Calculated properties

Calculations on CuGe [Cmcm, orthorhombic] with r2SCAN yield an average volume per atom of 15.4 Å³ per atom.

With r2SCAN, we obtain for Be6SiO8 [I-42m] (temperature: 300) a lattice contribution to the c-axis thermal conductivity at 300 K from Boltzmann transport theory at the r2SCAN level of 95.69 W/m-K.

Calculations on SrGe2O5 [Pbam, orthorhombic] with r2SCAN yield a density ρ of 5.60 g/cm^3, a decomposition energy (negative if stable) of 42 meV per atom and a cohesive energy of 5.19 eV atom⁻¹.

With r²SCAN+rVV10, we obtain for TiNbS4 [P-3m1, trigonal] an ωp (E ∥ a) of 3.75 eV, a plasma frequency along the b axis of 3.75 eV, a c-axis plasma frequency of 0.54 eV and an intraband plasma frequency maximised over crystal directions of 3.75 eV.

With r²SCAN+U, we obtain for RbCuO [Cmcm, orthorhombic] a calculated lowest direct bandgap of 1.65 eV.

Calculations on double perovskite Ba2ScSbO6 (temperature: 300) with Boltzmann equation in r²SCAN yield an orientation-averaged phonon thermal conductivity at 300 K from r²SCAN Boltzmann transport calculations of 9.28 W/m-K, a lowest principal lattice thermal conductivity at 300 K from the phonon Boltzmann equation with r2SCAN force constants of 9.28 W/m-K, a max/min LTC anisotropy at 300 K (DFT-r2SCAN + BTE) of 1.00, an average relative linewidth ⟨Γ/ω⟩ at 300 K from the r2SCAN phonon Boltzmann equation of 1.43 % and a wave-like tunneling fraction of the lattice thermal conductivity at 300 K from the Boltzmann transport equation with r2SCAN of 3.22 %.

Calculations on KInSb4 [C2] with r²SCAN+rVV10 yield an average volume per atom of 35.9 Å³ per atom.

Calculations on CaYCu2O4 [I4/mmm] with r2SCAN yield a reflectivity difference ΔR between polarisations at λ = 633 nm of 14 points, a mean interband contribution to Im ε between 800 and 2500 nm of 0.0, a mean absorption cross section per unit volume of a small sphere in water at wavelengths from 700 to 1350 nm of 28.6 μm² per μm³ and a mean absorption cross section per unit volume of a small sphere in water at wavelengths from 400 to 700 nm of 10.2 μm² per μm³.